formula  space group  measured  functional  strong-absorption onset (α = 10 μm⁻¹) [eV]  reflectivity at 589 nm [%]  index of refraction at 589 nm  589 nm extinction coefficient  index of refraction at 193 nm  193 nm extinction coefficient
TeO2  Pmc2_1  TeO2 (phase not stated): refractive index 2.26 (single crystal, at 630 nm, anomalous Bragg diffraction geometry)  RS-DDH  5.171  13.14  2.137  0.000  2.807  1.298
Mg4ZnSTe3Se  P1  -  SCAN0  4.769  14.53  2.232  0.000  3.150  1.701
Li2GeS3  Imm2  -  DD-RSH-CAM  4.956  14.18  2.208  0.000  2.867  1.072